Within r2SCAN+rVV10, Al(111) on Al2O3(11−20) (corundum structure) is found to have a spacing of 1.79 Å.